Relaxed structures from a DFT study of S on N's site at the threading edge (a-type) dislocation in AlN (P63mc)

They can include metastable forms and reference structures, such as a clean host or a free molecule. Learned potentials proposed many of the starting structures, and made any amorphous part.

The defect in the dipole's cell (Al340N339S, net moment 1 μB), relaxed in r2SCAN:
680
Lattice="26.4386 0 -0.0002 1.6211 26.9622 -0.0001 0 0 9.9566" pbc="T T T"
Al 23.537 18.853 0.039
Al 26.339 19.303 0
Al 20.906 18.934 0.105
Al 19.98 22.037 0.084
Al 24.263 21.957 0.065
N 8.987 9.063 1.82
N 22.21 16.208 1.844
N 18.904 0.192 1.901
N 22.176 0.15 1.902
N 25.485 0.263 1.898
N 2.37 0.432 1.897
N 15.58 0.378 1.899
N 5.688 0.603 1.898
N 12.263 0.572 1.898
N 8.975 0.672 1.899
N 20.56 2.821 1.895
N 23.795 2.83 1.896
N 0.633 2.939 1.896
N 17.315 2.904 1.897
N 3.95 3.108 1.897
N 14.012 3.083 1.899
N 7.309 3.312 1.9
N 10.659 3.303 1.901
N 19.003 5.52 1.893
N 22.181 5.48 1.891
N 25.369 5.521 1.893
N 2.158 5.649 1.897
N 15.797 5.641 1.898
N 5.455 5.866 1.905
N 12.514 5.861 1.905
N 8.981 6.252 1.932
N 20.658 8.188 1.883
N 23.722 8.183 1.884
N 17.616 8.288 1.883
N 26.776 8.274 1.884
N 3.338 8.463 1.88
N 14.63 8.472 1.88
N 6.213 8.752 1.856
N 11.759 8.752 1.856
N 22.194 10.881 1.875
N 25.181 10.934 1.877
N 19.214 10.959 1.875
N 1.689 11.118 1.878
N 16.278 11.15 1.877
N 4.592 11.371 1.872
N 13.376 11.383 1.87
N 7.488 11.621 1.857
N 10.483 11.623 1.856
N 20.723 13.611 1.866
N 23.678 13.585 1.868
N 17.816 13.831 1.874
N 26.597 13.773 1.875
N 3.063 14.023 1.878
N 14.904 14.049 1.873
N 5.99 14.236 1.871
N 11.978 14.245 1.869
N 8.984 14.311 1.868
N 25.088 16.402 1.865
N 19.344 16.5 1.864
N 1.535 16.681 1.881
N 16.431 16.724 1.873
N 4.477 16.879 1.878
N 13.486 16.898 1.874
N 7.473 16.983 1.876
N 10.49 16.989 1.874
N 23.57 18.995 1.858
N 20.96 19.137 1.915
N 26.364 19.323 1.879
N 18.046 19.38 1.862
N 2.882 19.515 1.882
N 15.069 19.549 1.876
N 5.911 19.633 1.882
N 8.975 19.68 1.881
N 12.038 19.651 1.879
N 24.125 21.811 1.932
N 20.018 21.961 1.886
N 16.871 22.13 1.877
N 27.418 22.058 1.888
N 4.194 22.22 1.89
N 7.379 22.316 1.889
N 10.546 22.335 1.887
N 13.706 22.272 1.885
N 22.151 24.407 1.911
N 25.529 24.537 1.901
N 2.426 24.73 1.897
N 18.75 24.652 1.902
N 15.447 24.832 1.894
N 5.712 24.889 1.895
N 8.961 24.975 1.894
N 12.194 24.957 1.893
Al 18.924 2.003 2.475
Al 22.175 1.964 2.475
Al 25.454 2.062 2.476
Al 2.325 2.224 2.477
Al 15.628 2.173 2.477
Al 5.659 2.404 2.476
Al 12.303 2.376 2.476
Al 8.982 2.485 2.476
Al 20.582 4.62 2.477
Al 23.781 4.63 2.477
Al 0.57 4.731 2.479
Al 17.375 4.703 2.478
Al 3.846 4.895 2.481
Al 14.117 4.874 2.48
Al 7.209 5.103 2.499
Al 10.768 5.093 2.501
Al 19.104 7.316 2.48
Al 22.187 7.275 2.48
Al 25.278 7.316 2.481
Al 1.909 7.438 2.484
Al 16.052 7.435 2.482
Al 4.908 7.629 2.485
Al 13.065 7.627 2.484
Al 7.732 7.934 2.49
Al 10.242 7.933 2.491
Al 20.682 9.978 2.479
Al 23.702 9.971 2.48
Al 17.689 10.084 2.479
Al 26.708 10.066 2.481
Al 3.225 10.258 2.479
Al 14.747 10.274 2.477
Al 6.125 10.525 2.474
Al 11.849 10.529 2.473
Al 8.987 10.761 2.472
Al 19.212 12.743 2.477
Al 22.192 12.657 2.477
Al 25.184 12.712 2.48
Al 1.683 12.91 2.479
Al 16.293 12.951 2.474
Al 4.591 13.157 2.477
Al 13.383 13.172 2.474
Al 7.505 13.37 2.478
Al 10.467 13.373 2.476
Al 23.692 15.341 2.481
Al 20.701 15.375 2.476
Al 17.818 15.63 2.473
Al 26.609 15.554 2.48
Al 3.067 15.813 2.48
Al 14.907 15.844 2.473
Al 6.003 16.008 2.479
Al 11.967 16.02 2.476
Al 8.985 16.08 2.477
Al 22.194 17.921 2.486
Al 25.063 18.164 2.489
Al 19.412 18.305 2.488
Al 1.469 18.473 2.483
Al 16.508 18.523 2.471
Al 4.432 18.663 2.479
Al 13.528 18.685 2.474
Al 7.457 18.763 2.477
Al 10.501 18.77 2.475
Al 22.749 20.546 2.549
Al 25.911 21.065 2.49
Al 18.423 21.156 2.459
Al 2.647 21.289 2.474
Al 15.252 21.333 2.467
Al 5.816 21.415 2.474
Al 12.11 21.437 2.471
Al 8.968 21.465 2.473
Al 23.879 23.637 2.488
Al 20.369 23.659 2.479
Al 27.255 23.84 2.475
Al 17.05 23.911 2.465
Al 4.109 24.005 2.474
Al 7.357 24.105 2.473
Al 10.573 24.125 2.472
Al 13.792 24.06 2.47
Al 22.149 26.25 2.473
Al 25.475 26.347 2.476
Al 18.821 26.432 2.477
Al 2.368 26.521 2.475
Al 15.504 26.626 2.472
Al 5.683 26.682 2.474
Al 8.965 26.774 2.473
Al 12.221 26.756 2.473
N 7.7 7.844 4.342
N 10.273 7.841 4.343
N 8.987 10.731 4.329
N 22.17 17.917 4.326
N 18.923 2.021 4.388
N 22.176 1.981 4.387
N 25.456 2.087 4.385
N 15.629 2.194 4.388
N 2.326 2.253 4.386
N 5.663 2.432 4.39
N 12.298 2.403 4.391
N 8.981 2.508 4.391
N 20.584 4.632 4.381
N 23.781 4.644 4.381
N 0.567 4.75 4.382
N 17.379 4.716 4.383
N 3.841 4.917 4.386
N 14.122 4.891 4.387
N 7.222 5.135 4.394
N 10.749 5.126 4.394
N 19.109 7.313 4.372
N 22.188 7.276 4.373
N 25.274 7.317 4.373
N 1.895 7.432 4.37
N 16.067 7.424 4.37
N 4.876 7.605 4.363
N 13.096 7.6 4.364
N 20.681 9.969 4.367
N 23.704 9.964 4.368
N 17.684 10.066 4.367
N 26.713 10.055 4.368
N 3.231 10.239 4.367
N 14.742 10.25 4.366
N 6.128 10.497 4.355
N 11.845 10.498 4.354
N 22.192 12.645 4.361
N 19.2 12.722 4.361
N 25.193 12.701 4.364
N 1.697 12.89 4.367
N 16.277 12.924 4.364
N 4.604 13.136 4.364
N 13.368 13.148 4.362
N 7.513 13.35 4.353
N 10.459 13.352 4.352
N 23.691 15.333 4.356
N 20.69 15.35 4.352
N 26.619 15.534 4.365
N 17.8 15.595 4.362
N 3.077 15.795 4.369
N 14.893 15.821 4.363
N 6.009 15.994 4.364
N 11.957 16.003 4.361
N 8.983 16.067 4.361
N 25.058 18.139 4.352
N 19.363 18.231 4.354
N 1.461 18.457 4.373
N 16.49 18.5 4.364
N 4.429 18.654 4.373
N 13.519 18.673 4.368
N 7.454 18.758 4.37
N 10.496 18.764 4.369
N 22.871 20.617 4.438
N 18.331 21.149 4.367
N 25.92 21.082 4.397
N 2.642 21.296 4.388
N 15.236 21.336 4.379
N 5.812 21.423 4.381
N 12.105 21.441 4.377
N 8.965 21.471 4.377
N 20.397 23.671 4.394
N 23.898 23.652 4.397
N 17.045 23.937 4.385
N 27.253 23.863 4.391
N 4.108 24.026 4.386
N 7.356 24.123 4.383
N 10.572 24.141 4.382
N 13.789 24.079 4.383
N 22.151 26.265 4.395
N 18.826 26.448 4.392
N 25.479 26.374 4.39
N 2.369 26.551 4.387
N 5.685 26.71 4.387
N 15.5 26.654 4.387
N 8.965 26.797 4.386
N 12.218 26.779 4.386
Al 5.442 5.875 4.94
Al 12.529 5.866 4.94
Al 8.984 6.307 4.861
Al 8.987 9.003 4.941
Al 20.885 19.136 4.913
Al 18.899 0.211 4.963
Al 22.173 0.173 4.962
Al 25.488 0.295 4.963
Al 15.582 0.393 4.963
Al 2.373 0.464 4.964
Al 5.691 0.627 4.962
Al 12.263 0.594 4.961
Al 8.977 0.691 4.961
Al 20.558 2.837 4.963
Al 17.313 2.922 4.962
Al 23.796 2.852 4.962
Al 0.634 2.966 4.962
Al 3.95 3.136 4.96
Al 14.013 3.103 4.96
Al 7.311 3.338 4.954
Al 10.659 3.327 4.954
Al 19.006 5.528 4.962
Al 22.181 5.489 4.963
Al 25.365 5.534 4.961
Al 15.808 5.648 4.957
Al 2.149 5.661 4.957
Al 20.658 8.185 4.965
Al 23.721 8.181 4.966
Al 17.618 8.279 4.965
Al 26.773 8.269 4.966
Al 3.333 8.448 4.966
Al 14.637 8.455 4.964
Al 6.218 8.716 4.956
Al 11.755 8.715 4.955
Al 19.206 10.944 4.967
Al 22.193 10.871 4.968
Al 25.186 10.924 4.969
Al 1.7 11.1 4.968
Al 16.267 11.129 4.964
Al 4.606 11.347 4.964
Al 13.364 11.358 4.962
Al 7.501 11.591 4.961
Al 10.472 11.593 4.96
Al 20.712 13.594 4.967
Al 23.679 13.575 4.97
Al 17.798 13.805 4.963
Al 26.611 13.751 4.969
Al 3.08 13.999 4.967
Al 14.888 14.026 4.962
Al 6.005 14.215 4.966
Al 11.965 14.224 4.963
Al 8.986 14.294 4.963
Al 22.189 16.212 4.971
Al 25.094 16.377 4.974
Al 19.324 16.464 4.966
Al 1.546 16.658 4.97
Al 16.42 16.704 4.961
Al 4.487 16.862 4.97
Al 13.478 16.882 4.965
Al 7.477 16.972 4.967
Al 10.488 16.978 4.966
Al 23.534 18.942 4.962
Al 26.345 19.303 4.981
Al 18.041 19.367 4.964
Al 2.874 19.503 4.975
Al 15.069 19.54 4.966
Al 5.91 19.629 4.971
Al 12.038 19.647 4.967
Al 8.976 19.678 4.968
Al 24.19 21.842 4.955
Al 20.006 21.867 4.977
Al 16.86 22.144 4.971
Al 27.429 22.076 4.98
Al 4.196 22.233 4.971
Al 7.38 22.327 4.967
Al 10.547 22.343 4.966
Al 13.705 22.28 4.966
Al 22.138 24.424 4.966
Al 18.763 24.638 4.966
Al 25.531 24.575 4.968
Al 2.427 24.761 4.967
Al 5.715 24.912 4.966
Al 15.45 24.852 4.963
Al 8.964 24.993 4.964
Al 12.196 24.973 4.963
N 6.213 8.752 6.834
N 11.759 8.752 6.834
N 8.987 9.063 6.798
N 13.376 11.383 6.849
N 7.488 11.621 6.835
N 10.483 11.623 6.835
N 20.724 13.613 6.845
N 23.677 13.588 6.845
N 5.99 14.236 6.85
N 11.978 14.245 6.847
N 8.984 14.311 6.846
N 22.208 16.222 6.831
N 23.555 19.024 6.822
N 20.975 19.157 6.788
N 18.057 19.387 6.85
N 20.14 21.919 6.828
N 18.906 0.191 6.88
N 22.176 0.153 6.879
N 25.485 0.263 6.876
N 2.37 0.432 6.875
N 15.583 0.372 6.876
N 5.688 0.602 6.876
N 12.264 0.571 6.877
N 8.975 0.671 6.877
N 20.56 2.821 6.874
N 23.795 2.831 6.874
N 0.633 2.939 6.874
N 17.315 2.903 6.876
N 3.95 3.108 6.876
N 14.013 3.081 6.877
N 7.31 3.312 6.879
N 10.659 3.302 6.879
N 19.002 5.52 6.871
N 22.181 5.48 6.87
N 25.369 5.522 6.871
N 2.158 5.649 6.876
N 15.798 5.641 6.876
N 5.455 5.866 6.883
N 12.515 5.86 6.884
N 8.981 6.252 6.91
N 20.658 8.189 6.862
N 23.722 8.183 6.862
N 17.616 8.288 6.861
N 26.776 8.275 6.862
N 3.338 8.463 6.858
N 14.63 8.472 6.858
N 22.194 10.882 6.854
N 25.181 10.936 6.855
N 19.215 10.96 6.854
N 1.689 11.119 6.857
N 16.279 11.151 6.856
N 4.592 11.371 6.851
N 17.817 13.834 6.853
N 26.596 13.776 6.855
N 3.062 14.023 6.856
N 14.904 14.05 6.852
N 25.086 16.411 6.851
N 19.349 16.507 6.853
N 1.535 16.683 6.859
N 16.433 16.726 6.851
N 4.477 16.879 6.857
N 13.487 16.899 6.852
N 7.473 16.983 6.854
N 10.491 16.989 6.853
N 26.355 19.329 6.864
N 2.877 19.513 6.861
N 15.076 19.548 6.855
N 5.91 19.632 6.861
N 8.976 19.68 6.859
N 12.04 19.651 6.858
Al 22.418 20.579 6.918
N 24.073 21.817 6.853
N 16.902 22.126 6.874
N 27.396 22.053 6.885
N 4.188 22.218 6.872
N 7.378 22.315 6.868
N 10.548 22.334 6.867
N 13.714 22.27 6.868
N 22.155 24.413 6.892
N 25.525 24.537 6.883
N 18.763 24.631 6.877
N 2.423 24.728 6.876
N 15.452 24.829 6.873
N 5.711 24.888 6.873
N 8.962 24.975 6.872
N 12.196 24.955 6.872
Al 8.987 10.761 7.45
Al 20.705 15.379 7.449
Al 17.821 15.635 7.447
Al 22.204 17.955 7.428
Al 25.029 18.188 7.442
Al 19.453 18.326 7.416
Al 16.52 18.525 7.447
Al 25.823 21.072 7.424
Al 18.487 21.156 7.414
Al 2.632 21.287 7.449
Al 15.267 21.331 7.444
Al 23.875 23.61 7.435
Al 20.392 23.654 7.423
Al 27.246 23.839 7.449
Al 17.058 23.912 7.444
Al 13.795 24.06 7.449
Al 22.153 26.252 7.449
Al 25.473 26.347 7.448
Al 18.826 26.424 7.447
Al 18.924 2.002 7.453
Al 22.175 1.965 7.453
Al 25.454 2.062 7.453
Al 2.324 2.224 7.454
Al 15.63 2.169 7.453
Al 5.659 2.404 7.454
Al 12.304 2.375 7.454
Al 8.982 2.484 7.454
Al 20.582 4.621 7.455
Al 23.781 4.63 7.455
Al 0.571 4.731 7.457
Al 17.375 4.702 7.456
Al 3.846 4.895 7.459
Al 14.117 4.872 7.458
Al 7.209 5.103 7.477
Al 10.768 5.092 7.479
Al 19.104 7.316 7.458
Al 22.187 7.275 7.458
Al 25.278 7.316 7.459
Al 1.909 7.438 7.462
Al 16.052 7.435 7.46
Al 4.908 7.629 7.463
Al 13.065 7.627 7.462
Al 7.732 7.934 7.469
Al 10.242 7.933 7.469
Al 20.682 9.979 7.457
Al 23.702 9.972 7.458
Al 17.689 10.084 7.457
Al 26.708 10.066 7.459
Al 3.225 10.258 7.457
Al 14.747 10.274 7.455
Al 6.125 10.525 7.453
Al 11.849 10.529 7.451
Al 19.213 12.744 7.453
Al 22.193 12.658 7.454
Al 25.183 12.714 7.456
Al 1.682 12.911 7.457
Al 16.294 12.952 7.452
Al 4.591 13.158 7.455
Al 13.383 13.173 7.452
Al 7.506 13.37 7.456
Al 10.468 13.374 7.454
Al 23.69 15.346 7.452
Al 26.606 15.56 7.455
Al 3.066 15.815 7.457
Al 14.91 15.846 7.45
Al 6.002 16.009 7.457
Al 11.968 16.02 7.454
Al 8.985 16.08 7.455
Al 1.457 18.476 7.458
Al 4.428 18.663 7.457
Al 13.532 18.686 7.451
Al 7.456 18.763 7.455
Al 10.502 18.77 7.453
Al 5.813 21.414 7.452
Al 12.114 21.436 7.45
Al 8.969 21.464 7.452
Al 4.107 24.004 7.452
Al 7.356 24.104 7.452
Al 10.574 24.125 7.451
Al 2.366 26.519 7.452
Al 15.506 26.624 7.45
Al 5.683 26.682 7.452
Al 8.965 26.774 7.452
Al 12.222 26.755 7.451
N 1.895 7.432 9.348
N 16.066 7.424 9.348
N 4.876 7.605 9.341
N 13.096 7.6 9.342
N 7.7 7.844 9.321
N 10.273 7.841 9.321
N 20.68 9.968 9.345
N 23.705 9.963 9.346
N 17.683 10.066 9.345
N 26.714 10.053 9.346
N 3.231 10.239 9.345
N 14.741 10.251 9.344
N 6.129 10.497 9.333
N 11.845 10.499 9.332
N 8.987 10.731 9.307
N 22.193 12.643 9.339
N 19.198 12.72 9.339
N 25.197 12.696 9.341
N 1.699 12.89 9.345
N 16.277 12.925 9.342
N 4.605 13.136 9.342
N 13.368 13.149 9.34
N 7.513 13.35 9.331
N 10.459 13.353 9.33
N 20.688 15.343 9.328
N 23.703 15.317 9.329
N 26.625 15.535 9.341
N 17.797 15.598 9.336
N 3.078 15.796 9.347
N 14.894 15.824 9.341
N 6.01 15.994 9.342
N 11.958 16.004 9.339
N 8.984 16.068 9.339
N 22.192 17.882 9.305
N 25.047 18.147 9.324
N 19.401 18.252 9.318
N 16.51 18.504 9.341
N 13.527 18.674 9.346
N 7.454 18.759 9.349
N 10.499 18.765 9.347
S 22.207 20.887 9.325
N 18.45 21.149 9.344
N 18.923 2.027 9.365
N 22.177 1.988 9.365
N 25.458 2.092 9.363
N 15.626 2.2 9.365
N 2.326 2.253 9.364
N 5.663 2.431 9.369
N 12.298 2.403 9.369
N 8.982 2.507 9.369
N 20.584 4.634 9.359
N 23.782 4.646 9.359
N 17.379 4.718 9.361
N 0.568 4.751 9.36
N 3.841 4.917 9.364
N 14.12 4.893 9.365
N 7.223 5.134 9.372
N 10.749 5.126 9.372
N 19.109 7.314 9.35
N 22.188 7.277 9.351
N 25.274 7.317 9.351
N 1.452 18.46 9.351
N 4.425 18.654 9.351
N 25.841 21.083 9.374
N 2.627 21.292 9.364
N 15.265 21.332 9.353
N 5.808 21.422 9.359
N 12.114 21.441 9.355
N 8.967 21.471 9.356
N 20.386 23.736 9.359
N 23.912 23.677 9.378
N 17.057 23.938 9.363
N 27.248 23.865 9.368
N 4.105 24.025 9.364
N 7.355 24.122 9.361
N 10.574 24.14 9.36
N 13.794 24.077 9.36
N 22.155 26.281 9.373
N 25.482 26.392 9.364
N 18.821 26.47 9.363
N 2.369 26.551 9.365
N 5.685 26.709 9.365
N 15.501 26.654 9.365
N 8.965 26.796 9.364
N 12.219 26.777 9.364
Al 8.984 6.307 9.839
Al 18.898 0.221 9.94
Al 22.176 0.184 9.941
Al 25.492 0.303 9.942
Al 15.578 0.404 9.942
Al 2.374 0.464 9.942
Al 5.691 0.627 9.94
Al 12.263 0.593 9.939
Al 8.977 0.69 9.939
Al 20.559 2.841 9.941
Al 17.312 2.925 9.94
Al 23.797 2.855 9.941
Al 0.635 2.968 9.94
Al 3.95 3.136 9.938
Al 14.012 3.106 9.938
Al 7.311 3.338 9.932
Al 10.659 3.327 9.932
Al 19.006 5.529 9.94
Al 22.181 5.49 9.941
Al 25.366 5.534 9.94
Al 15.807 5.649 9.935
Al 2.15 5.662 9.936
Al 5.442 5.875 9.918
Al 12.528 5.867 9.918
Al 20.658 8.185 9.944
Al 23.721 8.181 9.944
Al 17.618 8.279 9.943
Al 26.774 8.269 9.944
Al 3.333 8.448 9.944
Al 14.636 8.455 9.942
Al 6.218 8.717 9.934
Al 11.755 8.716 9.934
Al 8.987 9.003 9.92
Al 19.205 10.943 9.945
Al 22.193 10.869 9.946
Al 25.188 10.921 9.947
Al 1.701 11.099 9.945
Al 16.267 11.129 9.942
Al 4.607 11.348 9.942
Al 13.364 11.359 9.94
Al 7.501 11.591 9.939
Al 10.472 11.594 9.939
Al 20.71 13.586 9.946
Al 23.684 13.563 9.949
Al 26.613 13.75 9.946
Al 17.797 13.805 9.94
Al 3.081 14 9.945
Al 14.888 14.027 9.941
Al 6.006 14.215 9.944
Al 11.965 14.225 9.942
Al 8.986 14.294 9.941
Al 22.2 16.165 9.945
Al 25.1 16.364 9.946
Al 19.319 16.452 9.935
Al 1.548 16.659 9.949
Al 16.42 16.705 9.941
Al 4.488 16.862 9.948
Al 13.478 16.883 9.943
Al 7.478 16.972 9.945
Al 10.489 16.978 9.944
Al 18.06 19.367 9.941
Al 15.08 19.538 9.944
Al 5.909 19.629 9.949
Al 12.043 19.646 9.945
Al 8.977 19.678 9.946
Al 16.894 22.14 9.939
Al 27.419 22.078 9.943
Al 4.191 22.232 9.946
Al 7.38 22.326 9.945
Al 10.551 22.342 9.943
Al 13.719 22.278 9.942
Al 22.137 24.454 9.947
Al 25.546 24.606 9.943
Al 18.751 24.68 9.949
Al 2.428 24.762 9.946
Al 5.715 24.912 9.944
Al 15.452 24.851 9.942
Al 8.965 24.992 9.942
Al 12.198 24.971 9.941
Al 2.87 19.502 9.953
